Calculated properties

Formula	System	Theory	Remark	¹⁷O quadrupolar coupling constant C_Q [MHz]
amorphous InGaZnO4 of low density (5.53 g/cm³)	O atom (bonded to 1 In, 1 Ga and 1 Zn at 1.80 to 2.12 Å), defect-free, quenched sample 5	HSE06 on r²SCAN geometries	such values missed their lab check; a learned potential made the glass; the sign means little, as η is near 1	-3.35